Formula & Case & Method & Remark & Result \\
\hline
a-SiO2/a-InGaZnO4 stack & O vacancy with added F (charge +1; 5.7 Å into the amorphous SiO2 from the interface; nearest its centre are F at 0.2 Å, Si at 1.6 Å and O at 2.5 Å) in a stack & PBEsol on HSE06 geometries & atoms' shifts narrowly missed their lab check; one small model of the interface & defect-induced initial-state ΔEB(Si 2p) for one atom at a distance of 1.6 Å from the defect center 0.27 eV; defect-induced initial-state ΔEB(O 1s) for one atom at a distance of 2.5 Å from the defect center 0.16 eV; defect-induced initial-state ΔEB(O 1s) for one atom at a distance of 2.6 Å from the defect center 0.22 eV; defect-induced initial-state ΔEB(O 1s) for one atom at a distance of 2.7 Å from the defect center 0.14 eV; defect-induced initial-state ΔEB(O 1s) for one atom at a distance of 2.8 Å from the defect center 0.34 eV; defect-induced initial-state ΔEB(O 1s) for one atom at a distance of 2.9 Å from the defect center 0.30 eV \\
Si(001) with an overlayer of SiO2 & P on Si's site with added H (charge 0; 3.2 Å into the Si from the interface; nearest its centre are H at 1.1 Å, P at 1.1 Å and Si at 2.4 Å) in a stack & PBEsol on HSE06 geometries & atoms' shifts narrowly missed their lab check; one small model of the interface & defect-induced initial-state ΔEB(Si 2p) for one atom at a distance of 2.4 Å from the defect center -0.37 eV; defect-induced initial-state ΔEB(Si 2p) for one atom at a distance of 2.5 Å from the defect center 0.33 eV; defect-induced initial-state ΔEB(Si 2p) for one atom at a distance of 2.6 Å from the defect center 0.23 eV; defect-induced initial-state ΔEB(Si 2p) for one atom at a distance of 3.1 Å from the defect center 0.10 eV; defect-induced initial-state ΔEB(Si 2p) for one atom at a distance of 3.4 Å from the defect center 0.00 eV; defect-induced initial-state ΔEB(O 1s) for one atom at a distance of 3.4 Å from the defect center -0.03 eV \\
HfO2/SiO2 on strained Si0.75Ge0.25(001) with the in-plane lattice constant of Si & Si dangling bond (backed by two Ge and one O) with added CH3 (charge 0; 1.1 Å into the amorphous SiO2 from the Si0.75Ge0.25/SiO2 interface at the channel's lower face; nearest its centre are C at 0.1 Å, H at 1.1 Å and H at 1.2 Å) in a stack & PBEsol on HSE06 geometries & atoms' shifts narrowly missed their lab check; one small model of the interface; the alloy is an ordered stand-in & defect-induced initial-state ΔEB(Si 2p) for one atom at a distance of 4.7 Å from the defect center 0.03 eV; defect-induced initial-state ΔEB(Si 2p) for one atom at a distance of 5.3 Å from the defect center 0.01 eV \\